First-principles data

Ag2CdSnSe2S2 [Pm] | OFR2 | volume 25.7 Å³ per atom
Zn3Cu [Pmmm, #47] | r2SCAN+SOC | volume 13.2 Å³ per atom